Computed values

MgMnMo2O8 in P2, +0.5% biaxial strain in the (010) plane by r²SCAN → m_e* 1.49 m_e
La2YBiO4Te2 in Amm2, -3% uniaxial strain along [010], other dimensions held by r²SCAN → m_e* 0.97 m_e
CuInSiTe₄ in I4̄ by r²SCAN → m_e* 0.25 m_e
In₂ZrBr₆ in R3̄ by DFT-LDA (remark: doubtful: the result may have an error that comes from the set-up or the analysis) → m_e* 1.64 m_e
C28H10F8Se4 in P21/c, on the lattice of C28H10F8S4 by rVV10 (remark: doubtful) → m_e* 2.69 m_e
C4H7I2NS2 in Cc, at 10 GPa by DFT-LDA (remark: doubtful) → m_e* 2.12 m_e
InSiTe₃, two-dimensional crystal, biaxially strained in plane by +3% by r²SCAN (remark: doubtful: two programs disagree under PBEsol) → m_e* 0.35 m_e
selenium trioxide in P4̄2₁c, P = 6 GPa by TASK → m_e* 0.66 m_e
C₆H₇NSe₃ in P2₁/m by rVV10 → m_e* 1.70 m_e
W₃CrO₁₂ in Cm by GGA-PBEsol (remark: doubtful: the cells may differ in a second way, such as a distortion that only some of them made, so their differences needn't come from the stated change) → m_e* 0.61 m_e
La₂NiCdO₆ in R3̄ by rSCAN → m_e* 2.25 m_e
Cs₅AuO₂Se in P4/mmm, in the unit cell of Cs₅AuO₂Te by GGA-PBEsol → m_e* 0.56 m_e